Computed values

| Compound | Space group | System | Theory | Remark | Substitution energy [eV] |
|---|---|---|---|---|---|
| CsCl-type AlRu | - | copper on the aluminum site, 1 in 16 | WC | doubtful: it includes the strain energy of another functional's geometry | 2.20 |
| kesterite-type ZnCu₂GeTe₄ | - | platinum on the zinc site, 1 in 4 | HSE06 hybrid DFT | doubtful: it includes the strain energy of another functional's geometry | 1.36 |
| Y3Mn2Ni7 | C2/m | Co substituting for Mn, 1 in 6 | HSE06 hybrid DFT | doubtful: it includes the strain energy of another functional's geometry | 0.01 |
| TiAg₃F₇ | No. 160 | antimony on the titanium site, 1 in 4 | r2SCAN meta-GGA | doubtful | 6.82 |
| LiNbO3-type TiNiO₃ | - | arsenic on the oxygen site, 1 in 24 | r2SCAN+rVV10 | not the ground state; doubtful: it includes the strain energy of another functional's geometry | 7.23 |
| Zr5Te6 | P-3m1 | Br substituting for Te (site 3 of 3), 1 in 18 | OFR2 | doubtful: it includes the strain energy of another functional's geometry | 0.15 |
| VMo₃Se₇Te | No. 8 | arsenic on the selenium site (site 3 of 5), 1 in 28 | HSE06+D3(BJ) | - | 1.33 |
| ZnCu₂SiS₄ | No. 31 | platinum on the zinc site, 1 in 4 | r2SCAN+rVV10 | - | 2.65 |